{"formula": "SnGe7Si2", "sg": "P21", "xc": "the study of doping limits (r2SCAN, against HSE06's band edges)", "lowest Fermi level attainable by p-type doping, referenced to the VBM [eV]": -1.56, "CBM energy minus n-type Fermi-level pinning energy [eV]": -0.67}
{"formula": "WSn3TeSe4", "sg": "Pc", "xc": "the study of doping limits (r2SCAN+rVV10, against HSE06's band edges)", "lowest Fermi level attainable by p-type doping, referenced to the VBM [eV]": -0.45, "CBM energy minus n-type Fermi-level pinning energy [eV]": 0.20}
{"formula": "InHg2LiTe4", "sg": "I-42m", "xc": "the study of doping limits (r2SCAN+rVV10, against HSE06's band edges)", "lowest Fermi level attainable by p-type doping, referenced to the VBM [eV]": 0.48, "CBM energy minus n-type Fermi-level pinning energy [eV]": 0.18}
{"formula": "Ga2Ru", "sg": "Fddd", "xc": "the study of doping limits (r2SCAN, against HSE06's band edges)", "lowest Fermi level attainable by p-type doping, referenced to the VBM [eV]": -1.07, "CBM energy minus n-type Fermi-level pinning energy [eV]": 0.13}
{"formula": "Tl2InGaTe4", "sg": "I-42m", "xc": "the study of doping limits (r2SCAN+rVV10, against HSE06's band edges)", "lowest Fermi level attainable by p-type doping, referenced to the VBM [eV]": -0.47, "CBM energy minus n-type Fermi-level pinning energy [eV]": -0.18}
{"formula": "chalcopyrite magnesium germanium phosphide", "xc": "the study of doping limits (r2SCAN, against HSE06's band edges)", "lowest Fermi level attainable by p-type doping, referenced to the VBM [eV]": 0.39, "CBM energy minus n-type Fermi-level pinning energy [eV]": 0.18, "lower of the n-type and p-type doping limits [eV]": 0.18}
{"formula": "strontium peroxide", "sg": "I4/mmm", "xc": "the study of doping limits (r2SCAN+rVV10, against HSE06's band edges)", "lowest Fermi level attainable by p-type doping, referenced to the VBM [eV]": -0.18, "CBM energy minus n-type Fermi-level pinning energy [eV]": 2.53}
{"formula": "RuAsP", "sg": "P2_1/c", "xc": "the study of doping limits (r2SCAN, against HSE06's band edges)", "lowest Fermi level attainable by p-type doping, referenced to the VBM [eV]": -0.37, "CBM energy minus n-type Fermi-level pinning energy [eV]": -1.07}
{"formula": "NbSCl", "sg": "P6_3mc", "xc": "the study of doping limits (r2SCAN+rVV10, against HSE06's band edges)", "lowest Fermi level attainable by p-type doping, referenced to the VBM [eV]": -0.44, "CBM energy minus n-type Fermi-level pinning energy [eV]": 0.56}
{"formula": "AlIn7As8", "sg": "P2_12_12", "xc": "the study of doping limits (r2SCAN+rVV10, against HSE06's band edges)", "lowest Fermi level attainable by p-type doping, referenced to the VBM [eV]": -0.43, "CBM energy minus n-type Fermi-level pinning energy [eV]": -0.99}
{"formula": "Mg2BaSb2", "sg": "P-3m1", "xc": "the study of doping limits (r2SCAN, against HSE06's band edges)", "lowest Fermi level attainable by p-type doping, referenced to the VBM [eV]": -0.17, "CBM energy minus n-type Fermi-level pinning energy [eV]": -0.51}
{"formula": "BaLi2GeS4", "sg": "I-42m", "xc": "the study of doping limits (r2SCAN, against HSE06's band edges)", "lowest Fermi level attainable by p-type doping, referenced to the VBM [eV]": 0.17, "CBM energy minus n-type Fermi-level pinning energy [eV]": 0.64, "larger of the n-type and p-type doping limits [eV]": 0.64}
{"formula": "SnGeTe2", "sg": "R3m", "xc": "the study of doping limits (r2SCAN+rVV10, against HSE06's band edges)", "lowest Fermi level attainable by p-type doping, referenced to the VBM [eV]": -0.53, "CBM energy minus n-type Fermi-level pinning energy [eV]": 0.60}
{"formula": "Hf2CN4", "sg": "P-3m1", "xc": "the study of doping limits (r2SCAN, against HSE06's band edges)", "lowest Fermi level attainable by p-type doping, referenced to the VBM [eV]": 0.69, "CBM energy minus n-type Fermi-level pinning energy [eV]": 0.57}
{"formula": "hafnium nitride iodide", "sg": "R-3m", "xc": "the study of doping limits (r2SCAN+rVV10, against HSE06's band edges)", "lowest Fermi level attainable by p-type doping, referenced to the VBM [eV]": -0.28, "CBM energy minus n-type Fermi-level pinning energy [eV]": -0.57, "larger of the n-type and p-type doping limits [eV]": -0.28}
{"formula": "CuCa2H5", "sg": "Ama2", "xc": "the study of doping limits (r2SCAN+rVV10, against HSE06's band edges)", "lowest Fermi level attainable by p-type doping, referenced to the VBM [eV]": 0.82, "CBM energy minus n-type Fermi-level pinning energy [eV]": 0.40, "lower of the n-type and p-type doping limits [eV]": 0.40}